Computed values

- HfTi2VO8 (space group Cmm2): revPBE (remark: doubtful: it includes the strain energy of another functional's geometry) formation energy from the elements -2.92 eV/atom
- Sr2TiRuO6 (space group I4/m): vdW-DF formation energy from the elements -2.79 eV/atom
- InGaAlP3 (space group Cm): r²SCAN formation energy from the elements -0.53 eV/atom
- Pb5HfMn4O15 (space group Cmm2): PBE+U formation energy from the elements -1.88 eV/atom